DFT results

HSE06 predicts that Cd₄HgS₅(1 0 0) (space group Imm2, no. 44) (film thickness 8.3 Å) has a theoretical band gap of 2.4 eV.
r²SCAN+rVV10 predicts that a neutral Ti monovacancy (V_Ti) in K₂Ag₂TiSe₄ (space group C222, no. 21) (36 atoms per supercell, pure elements as reference) (remark: doubtful: it includes the strain energy of another functional's geometry) has an energy of formation of 7.1 eV.
PBEsol gives V₄Co₅ (space group I4/mmm, no. 139) a DOS near EF (about ±0.4 eV) of 1.127 states/eV per atom.
r2SCAN predicts that a Hf-for-Ti substitution (Hf_Ti) (3-fold site) in Ti₂W₂C₃ (space group R3m, no. 160) (1-in-8 replacement) has a DOS near EF (about ±0.4 eV) of 0.404 states/eV per atom.
HSE12s predicts that Ni₅Zn₂As(1 0 0) (space group I4/mmm, no. 139) (film thickness 9.0 Å) has a theoretical band gap of 0.0 eV.
r2SCAN predicts that a Ga-for-Sn substitution (Ga_Sn) (next to 3 In, 4 Ni and 2 Rh) in RhNi₅In₃Sn₃ (space group Pmm2, no. 25) (1-in-6 replacement) has a lattice constant a of 4.350 Å, a lattice parameter b of 5.209 Å, a cell parameter along the c axis of 9.094 Å, an average nearest-neighbor distance at the 9-coordinate dopant site of 2.746 Å and a change in cell volume per atom of -1.482 %.
MACE-MPA-0 (machine-learned potential) predicts that IrCo₄Ni₃(112̄0) (space group P3m1, no. 156) (film thickness 3.8 Å) has a surface energy γ of 2.4 J m-2.
N12 gives the (010) surface of InCdBr3 (space group Pnma) (8.1 Å film) an EA of 2.8 eV.
r2SCAN predicts that Te substituting for Sb (next to 4 In) in In5AlP3Sb3 (space group Cm) (1 in 9) has a lattice constant a of 14.40 Å, a lattice parameter b of 4.401 Å, a cell parameter along the c axis of 12.36 Å, an average nearest-neighbor distance at the 4-coordinate dopant site of 2.890 Å and a change in cell volume per atom of 1.014 %.
HSE06 gives a neutral Ge-on-Co antisite (9-fold site) in Co2Ge (space group P4/nmm) (24-atom cell) a DOS near EF (about ±0.4 eV) of 0.227 states/eV per atom, a spin polarisation in the vicinity of the Fermi level of 16.11 %, a cell spin magnetic moment of 22.71 Bohr magnetons and a largest on-site spin moment of 1.825 Bohr magnetons.
HSE06 predicts that CsScS₂ (space group P6₃/mmc, no. 194) has a theoretical band gap of 2.7 eV.
PBEsol predicts that RhAgCu₅Ta (space group P4/mmm, no. 123) (remark: doubtful: the cells may differ in a second way, such as a distortion that only some of them made, so their differences needn't come from the stated change) has a volume of 13 Å3/atom.
r2SCAN gives Bi substituting for Te in Cs2Mn3Te4 (space group Ibam) (1 in 16) (remark: not the ground state) a cell spin magnetic moment of 59 Bohr magnetons and a largest on-site spin moment of 4.585 Bohr magnetons.
r2SCAN predicts that a neutral Au monovacancy (V_Au) in La₅Pd₂Au (space group I4/mcm, no. 140) (32 atoms per supercell, pure elements as reference) has an energy of formation of 2.3 eV.
LDA gives a Fe-for-Ga substitution (Fe_Ga) in chalcopyrite AgGaS₂ (1-in-8 replacement) a cell spin magnetic moment of 4.997 Bohr magnetons and a largest on-site spin moment of 3.298 Bohr magnetons.
RS-DDH gives Rb₂K₂HgP₂ (space group R3̄m, no. 166) a theoretical maximum gap around the Fermi energy of 2.034 eV and a theoretical energy gap between occupied and unoccupied states of 2.034 eV.
SOGGA predicts that a neutral P monovacancy (V_P) in Ca₅P₃H (space group P6₃/mcm, no. 193) (supercell of 36 atoms) has a theoretical maximum gap around the Fermi energy of 0.742 eV and a theoretical energy gap between occupied and unoccupied states of 0.000 eV.
r2SCAN gives a (110) thin film of HfTa₂Mn₃ (thickness: approx. 9 Å) (remark: doubtful) a work function φ of 4.6 eV.
PBEsol predicts that Sc₄AuSe₃(0 1 0) (space group P2/c, no. 13) (film thickness 7.7 Å) has a DOS near EF (about ±0.2 eV) of 1.004 states/eV per atom.
r²SCAN+D3(BJ)-ATM predicts that an In-for-Sr substitution (In_Sr) in orthorhombic SrCuO₂ (1-in-8 replacement) has a DOS near EF (about ±0.4 eV) of 0.227 states/eV per atom.
HSE06 predicts that the (110) surface of MgLaAgIn (space group F-43m) (7.7 Å film) has a theoretical band gap of 0.0 eV.
SCAN gives a neutral I monovacancy (V_I) (next to 6 Sr) in SrCaNI (space group P6̄m2, no. 187) (supercell of 32 atoms) a cell spin magnetic moment of 0.994 Bohr magnetons and a largest on-site spin moment of 0.017 Bohr magnetons.
r2SCAN predicts that a Hg-for-In substitution (Hg_In) (14-fold site) in LaY₂In₃ (space group P4/mmm, no. 123) (1-in-12 replacement) has a lattice constant a of 3.790 Å, a cell parameter along the c axis of 11.62 Å, an average nearest-neighbor distance at the 14-coordinate dopant site of 3.451 Å and a change in cell volume per atom of -0.262 %.
MACE-MPA-0 (machine-learned potential) gives Cd6SSe2Te3 (space group Cm) a heat of formation of -0.5 eV atom⁻¹.
r2SCAN gives a neutral C monovacancy (V_C) in YRu₂Ga₂C (space group P4/mmm, no. 123) (24 atoms per supercell, pure elements as reference) an energy of formation of -0.7 eV.
PBEsol predicts that the neutral H interstitial (Hᵢ) in W₃Mo (space group P4/mmm, no. 123) (supercell of 32 atoms) has a DOS near EF (about ±0.4 eV) of 0.534 states/eV per atom.
DSH gives the neutral N self-interstitial (Nᵢ) in InAlN₂ (space group Pmn2₁, no. 31) (supercell of 32 atoms) a theoretical maximum gap around the Fermi energy of 1.851 eV, a theoretical energy gap between occupied and unoccupied states of 1.851 eV, a cell spin magnetic moment of 1 Bohr magnetons and a largest on-site spin moment of 0.469 Bohr magnetons. Experiment gives Al0.5In0.5N (alloy, wurtzite, P63mc) an optical gap of 2.56 eV (film, sputtered on sapphire, degenerate n-type 10^20-10^21 cm-3, Burstein-Moss shifted).
PET-OMat-S (machine-learned potential) gives an Au-for-Pt substitution (Au_Pt) in Ca₂RhPt₃ (space group R3̄m, no. 166) (1-in-12 replacement) a substitution energy of 0.6 eV.
TM gives KNa2H3Cl6 (space group C2/m) (remark: doubtful: it includes the strain energy of another functional's geometry) an alloy formation enthalpy from the R3̄m parent compounds KHCl₂ and NaHCl₂ of 4.102 meV per atom.
r2SCAN gives the (100) surface of Nb2Te3 (space group C2/m) (6.2 Å film) (remark: doubtful: the reference from which the result counts may be unsound) a surface energy γ of 0.1 J m-2.
PET-OMAD-S (machine-learned potential) gives CdHg5Te6 (space group P31m) a volume of 35 Å3/atom.
PBEsol gives a (100) thin film of Sr₂IrO₃ (film thickness ~7 Å, plane indexed on the ordered lattice, Co replacing the outermost Ir atoms) (remark: doubtful) a work function φ of 2.6 eV.